PBE+D3(BJ) predicts that 1T-PtSe2 in P-3m1 has a Fermi-level density of states of 0.267 states/eV per atom.